scalar-relativistic LDA predicts that an isolated neutral Cr–Mn atom pair (lowest-lying state found, measured from the free-atom dissociation limit) (remark: not checked against measurements) has an interaction energy (0.5 Å apart) of 1053.9 eV, an interaction energy (0.6 Å apart) of 524.2 eV, an interaction energy (0.7 Å apart) of 273.3 eV, an interaction energy (0.8 Å apart) of 149.3 eV, an interaction energy (0.9 Å apart) of 83.39 eV and an interaction energy (1 Å apart) of 45.65 eV.
scalar-relativistic CCSD(T) predicts that an isolated neutral N–K atom pair (lowest-lying state found, measured from the free-atom dissociation limit) (remark: not checked against measurements) has an interaction energy (0.1 Å apart) of 9894.1 eV, an interaction energy (0.125 Å apart) of 6957.0 eV, an interaction energy (0.15 Å apart) of 5145.8 eV, an interaction energy (0.2 Å apart) of 3065.7 eV, an interaction energy (0.25 Å apart) of 1942.0 eV and an interaction energy (0.3 Å apart) of 1288.9 eV.
scalar-relativistic LDA predicts that an isolated neutral B–Sb atom pair (lowest-lying state found, measured from the free-atom dissociation limit) (remark: not checked against measurements) has an interaction energy (0.9 Å apart) of 71.51 eV, an interaction energy (1 Å apart) of 45.52 eV, an interaction energy (1.1 Å apart) of 28.86 eV, an interaction energy (1.2 Å apart) of 17.68 eV, an interaction energy (1.3 Å apart) of 10.02 eV and an interaction energy (1.4 Å apart) of 4.792 eV.
scalar-relativistic ωB97M-V predicts that an isolated neutral Si–Ru atom pair (lowest-lying state found, measured from the free-atom dissociation limit) (remark: not checked against measurements) has an interaction energy (0.5 Å apart) of 1157.6 eV, an interaction energy (0.6 Å apart) of 659.8 eV, an interaction energy (0.7 Å apart) of 400.8 eV, an interaction energy (0.8 Å apart) of 251.4 eV, an interaction energy (0.9 Å apart) of 158.0 eV and an interaction energy (1 Å apart) of 97.26 eV.
scalar-relativistic MP2 gives an isolated neutral As–Nb atom pair (lowest-lying state found, measured from the free-atom dissociation limit) (remark: not checked against measurements) an interaction energy (0.4 Å apart) of 3994.3 eV, an interaction energy (0.45 Å apart) of 2875.6 eV, an interaction energy (0.5 Å apart) of 2125.9 eV, an interaction energy (0.6 Å apart) of 1121.9 eV, an interaction energy (0.7 Å apart) of 634.6 eV and an interaction energy (0.8 Å apart) of 385.2 eV.
scalar-relativistic MP2 predicts that an isolated neutral O–La atom pair (lowest-lying state found, measured from the free-atom dissociation limit) (remark: not checked against measurements) has an interaction energy (1.3 Å apart) of 3.903 eV, an interaction energy (1.4 Å apart) of -1.887 eV and an interaction energy (1.5 Å apart) of -5.295 eV.
scalar-relativistic PBE0 predicts that an isolated neutral H–Y atom pair (lowest-lying state found, measured from the free-atom dissociation limit) (remark: not checked against measurements) has an interaction energy (0.05 Å apart) of 7492.6 eV, an interaction energy (0.07 Å apart) of 4695.0 eV, an interaction energy (0.1 Å apart) of 2756.4 eV, an interaction energy (0.125 Å apart) of 1919.7 eV, an interaction energy (0.15 Å apart) of 1395.8 eV and an interaction energy (0.2 Å apart) of 808.1 eV.
scalar-relativistic LDA gives an isolated neutral Ca–Sb atom pair (lowest-lying state found, measured from the free-atom dissociation limit) (remark: not checked against measurements) an interaction energy (1.2 Å apart) of 77.45 eV, an interaction energy (1.3 Å apart) of 52.38 eV, an interaction energy (1.4 Å apart) of 35.03 eV, an interaction energy (1.5 Å apart) of 23.41 eV, an interaction energy (1.6 Å apart) of 15.62 eV and an interaction energy (1.8 Å apart) of 6.605 eV.
scalar-relativistic ωB97M-V predicts that an isolated neutral Ne–Cs atom pair (lowest-lying state found, measured from the free-atom dissociation limit) (remark: not checked against measurements) has an interaction energy (0.6 Å apart) of 622.5 eV, an interaction energy (0.7 Å apart) of 388.7 eV, an interaction energy (0.8 Å apart) of 242.0 eV, an interaction energy (0.9 Å apart) of 150.3 eV, an interaction energy (1 Å apart) of 95.36 eV and an interaction energy (1.1 Å apart) of 62.53 eV.
scalar-relativistic PBE0 predicts that an isolated neutral Li–Tl atom pair (lowest-lying state found, measured from the free-atom dissociation limit) (remark: not checked against measurements) has an interaction energy (0.125 Å apart) of 9961.6 eV, an interaction energy (0.15 Å apart) of 7067.6 eV, an interaction energy (0.2 Å apart) of 3925.6 eV, an interaction energy (0.25 Å apart) of 2426.8 eV, an interaction energy (0.3 Å apart) of 1608.2 eV and an interaction energy (0.35 Å apart) of 1106.3 eV.
scalar-relativistic MP2 predicts that an isolated neutral Sc–Ni atom pair (lowest-lying state found, measured from the free-atom dissociation limit) (remark: not checked against measurements; far from CCSD(T), as second order isn't enough) has an interaction energy (1.2 Å apart) of 16.40 eV, an interaction energy (1.3 Å apart) of 6.709 eV, an interaction energy (1.4 Å apart) of 0.962 eV, an interaction energy (1.5 Å apart) of -2.267 eV, an interaction energy (1.6 Å apart) of -4.001 eV and an interaction energy (1.8 Å apart) of -5.584 eV.
scalar-relativistic r2SCAN predicts that an isolated neutral Sr–Ru atom pair (lowest-lying state found, measured from the free-atom dissociation limit) (remark: not checked against measurements) has an interaction energy (0.3 Å apart) of 10120.1 eV, an interaction energy (0.35 Å apart) of 6832.7 eV, an interaction energy (0.45 Å apart) of 3430.0 eV, an interaction energy (0.5 Å apart) of 2454.9 eV, an interaction energy (0.6 Å apart) of 1366.3 eV and an interaction energy (0.7 Å apart) of 819.6 eV.